Calculated properties

compound	symmetry	theory	volume [Å³/atom]
K2MoBr6	P4/mnc	r2SCAN+U+rVV10	30
HfTa2O7	C2/c	r2SCAN+rVV10	12
Eu3Cu2Se4	R-3m	HSE	25
YMn2CmO3Te2	C222	r2SCANh	19